harmonic transition-state theory on RPBE//rev-vdW-DF2 gives the decomposition step of surface-bound cyclic CH2CH2CH2CH2CH2CH2CH2CH2 to cyclic CH2CH2CH2CH2CH2CH2CH2CH plus adsorbed H on Cu(111) a log10 of the backward rate constant in s⁻¹ (300 °C, per site at unit coverages) of 9.3 and a log10 of the reaction probability per collision from the gas (300 °C) of -22.0.

harmonic transition-state theory on r2SCAN+rVV10//rev-vdW-DF2 predicts that the Mo(CH2CHCHCH2) + O → Mo(CH2CHCCH2) + OH reaction with all species adsorbed on Mo(110) (remark: the same calculation in rev-vdW-DF2 missed its lab check on barriers; a bond is so stretched that an adsorbate may be little more than its pieces) has a log10 of the backward rate constant in s⁻¹ (300 °C, per site at unit coverages) of 5.8.

harmonic transition-state theory on r2SCAN+rVV10//rev-vdW-DF2 predicts that the reaction Al(CH3CH(CH3)O)(C2H5)2* → Al(CH3CH(CH3)O)(C2H5)* + C2H5* on Al-terminated Al3Ti(110) (remark: the same calculation in rev-vdW-DF2 missed its lab check on barriers; no saddle, as the path falls straight to the products; a reactant or product has no intact minimum) has a log10 of the backward rate constant in s⁻¹ (300 °C, per site at unit coverages) of 11.0.

harmonic transition-state theory on rev-vdW-DF2 gives the elementary step NbI5* + SiCl3* → NbI4* + SiCl3I* on Si-terminated NbSi2(10-12) (remark: this method missed its lab check on barriers; the surface itself rearranges; further bonds break past the saddle) a log10 of the backward rate constant in s⁻¹ (300 °C, per site at unit coverages) of 8.3.

harmonic transition-state theory on RPBE//rev-vdW-DF2 predicts that the dissociation of adsorbed Si2Cl6 into adsorbed SiCl2SiCl3 and Cl on the Ni/Si-terminated NiSi(111) surface has a log10 of the backward rate constant in s⁻¹ (300 °C, per site at unit coverages) of -6.5 and a log10 of the reaction probability per collision from the gas (300 °C) of -16.1.

harmonic transition-state theory on r2SCAN+rVV10//rev-vdW-DF2 gives the elementary step RuCl3* + * → RuCl2* + Cl* on RuAl(100) with Al termination (remark: the same calculation in rev-vdW-DF2 missed its lab check on barriers) a log10 of the backward rate constant in s⁻¹ (300 °C, per site at unit coverages) of 7.0.

harmonic transition-state theory on RPBE//rev-vdW-DF2 predicts that bond scission in Ta(NH2)F5* to give TaF5* and NH2* on the N-terminated ε-TaN(10-11) slab (remark: the barrier may be far too high, as the path may not begin at the reactant's lowest pose) has a log10 of the backward rate constant in s⁻¹ (300 °C, per site at unit coverages) of -5.0.

harmonic transition-state theory on RPBE//rev-vdW-DF2 gives the elementary step Al(CH3)3* + TaCl5* → Al(CH3)3Cl* + TaCl4* on Al-terminated Al3Ta(110) (remark: the program warned about an electronic state; further bonds break past the saddle) a log10 of the backward rate constant in s⁻¹ (300 °C, per site at unit coverages) of -4.0.

harmonic transition-state theory on RPBE//rev-vdW-DF2 gives SiHOH* dissociation into OH* and SiH* on Ru(0001) (remark: the barrier may be far too high, as the path may not begin at the reactant's lowest pose) a log10 of the backward rate constant in s⁻¹ (300 °C, per site at unit coverages) of 8.4.

harmonic transition-state theory on r2SCAN+rVV10//rev-vdW-DF2 gives the reaction Mo(NH3)I4* → Mo(NH2)(HI)I3* on Mo/N-terminated β-Mo2N(001) (remark: the same calculation in rev-vdW-DF2 missed its lab check on barriers; the program warned about an electronic state; close to its periodic image, so may depend on the cell's size; only an estimate, as no saddle converged; a reactant or product has no intact minimum) a log10 of the backward rate constant in s⁻¹ (300 °C) of -3.6.

harmonic transition-state theory on RPBE//rev-vdW-DF2 gives the splitting of surface-bound SiCl3OC(CH3)(CHC(CH3)(O)) into surface-bound acac and SiCl3 fragments on the RuSi(110) slab (structure type CsCl) terminated by Ru and Si (acac: acetylacetonate) (remark: DFT didn't follow the whole path) a log10 of the backward rate constant in s⁻¹ (300 °C, per site at unit coverages) of -4.8 and a log10 of the reaction probability per collision from the gas (300 °C) of -24.4.

harmonic transition-state theory on RPBE//rev-vdW-DF2 gives the reaction WO(OH)Cl2* + H* → WOCl2* + H2O* on Si-terminated tetragonal WSi2(112) (remark: the saddle is only one stage's, and another may be higher; DFT didn't follow the whole path) a log10 of the backward rate constant in s⁻¹ (300 °C, per site at unit coverages) of 5.3.

harmonic transition-state theory on optB88-vdW//rev-vdW-DF2 predicts that *SiBrI → *SiBr + *I on t-MoSi2(112) (tetragonal phase, Si-terminated) (remark: the same calculation in rev-vdW-DF2 missed its lab check on barriers; the surface itself rearranges) has a log10 of the backward rate constant in s⁻¹ (300 °C, per site at unit coverages) of 9.5.

harmonic transition-state theory on rev-vdW-DF2 gives the reaction Ni(iPr-dad)2* + O* → Ni(CH3CH(CH3)NCHCHNC(CH3)CH3)(iPr-dad)* + OH* on Ni(111) (iPr-dad: 1,4-diisopropyl-1,4-diazabutadiene) (remark: this method missed its lab check on barriers) a log10 of the backward rate constant in s⁻¹ (300 °C, per site at unit coverages) of -0.7.

harmonic transition-state theory on rev-vdW-DF2 gives Al(CH3)3* + RhCl(CO)2* → Al(CH3)3Cl* + Rh(CO)2* on Rh(111) (remark: this method missed its lab check on barriers; a pose with a barely broken bond is lower; only an estimate, as no saddle converged) a log10 of the backward rate constant in s⁻¹ (300 °C, per site at unit coverages) of 13.1.

harmonic transition-state theory on rev-vdW-DF2 gives CH2CCHC(CH2)O(ads) → CH2CCHCCH2(ads) + O(ads) on Si-terminated PtSi(011) (axes b < a < c) (remark: this method missed its lab check on barriers; the surface itself rearranges) a log10 of the backward rate constant in s⁻¹ (300 °C, per site at unit coverages) of 2.6.

harmonic transition-state theory on RPBE//rev-vdW-DF2 gives the reaction Si2* → 2 Si* on Si-terminated TaSi2(10-12) (remark: the saddle has no imaginary mode on a rigid slab; the surface itself rearranges) a log10 of the backward rate constant in s⁻¹ (300 °C, per site at unit coverages) of 7.3.

harmonic transition-state theory on RPBE//rev-vdW-DF2 predicts that the reaction CH3Cl* → CH3* + Cl* on N/Ti-terminated TiN(100) (remark: a structure isn't fully relaxed) has a log10 of the backward rate constant in s⁻¹ (300 °C, per site at unit coverages) of -3.4 and a log10 of the reaction probability per collision from the gas (300 °C) of -5.5.

harmonic transition-state theory on optB88-vdW//rev-vdW-DF2 gives the reaction AlH(Me-amd)* → Al(Me-amd)* + H* on Al/Co-terminated CoAl(110) (Me-amd: N,N'-dimethylacetamidinate) (remark: the same calculation in rev-vdW-DF2 missed its lab check on barriers) a log10 of the backward rate constant in s⁻¹ (300 °C, per site at unit coverages) of 12.4.

harmonic transition-state theory on RPBE//rev-vdW-DF2 predicts that the reaction cyclo[CH2CH2CH2CHCH]* → cyclo[CH2CH2CHCHCH]* + H* on Si-terminated CoSi2(111) has a log10 of the backward rate constant in s⁻¹ (300 °C, per site at unit coverages) of 9.0 and a log10 of the reaction probability per collision from the gas (300 °C) of -12.6.

harmonic transition-state theory on rev-vdW-DF2 predicts that the COH* ⟶ OH* + C* dissociation on the Si-terminated (111) facet of TiSi2 (C54 phase) (remark: this method missed its lab check on barriers; the surface itself rearranges) has a log10 of the backward rate constant in s⁻¹ (300 °C, per site at unit coverages) of -3.0.

harmonic transition-state theory on optB88-vdW//rev-vdW-DF2 predicts that the reaction Cu(cyclo[CCH2CH2CHCHCH2CH2CH])(hfac)* → Cu(hfac)* + cyclo[CCH2CH2CHCHCH2CH2CH]* on Al-terminated θ-CuAl2(001) (hfac: hexafluoroacetylacetonate) (remark: the same calculation in rev-vdW-DF2 missed its lab check on barriers; the saddle has no imaginary mode on a rigid slab) has a log10 of the backward rate constant in s⁻¹ (300 °C, per site at unit coverages) of -0.6.

harmonic transition-state theory on RPBE//rev-vdW-DF2 gives the reaction Al(C2H5)2(acac)* → Al(C2H5)(acac)* + C2H5* on Al/Sc-terminated Al3Sc(111) (acac: acetylacetonate) a log10 of the backward rate constant in s⁻¹ (300 °C, per site at unit coverages) of 0.9 and a log10 of the reaction probability per collision from the gas (300 °C) of -24.0.

harmonic transition-state theory on RPBE//rev-vdW-DF2 gives the reaction Ir(acac)3* → Ir(acac)2* + acac* on Al/Ir-terminated IrAl(110) (acac: acetylacetonate) (remark: DFT didn't follow the whole path) a log10 of the backward rate constant in s⁻¹ (300 °C, per site at unit coverages) of -1.7 and a log10 of the reaction probability per collision from the gas (300 °C) of -29.6.